Within rev-vdW-DF2, the reaction CHCHCHCO* → CCHCHCO* + H* on Ru(0001) (remark: not checked against measurements) is found to have a ΔE_rxn (species adsorbed separately) of -0.36 eV.

the reaction CH3NH2* → CH2NH2* + H* on Mo(110) was studied in RPBE//rev-vdW-DF2 (remark: not checked against measurements), where its ΔE_rxn (species adsorbed separately) equals -0.25 eV.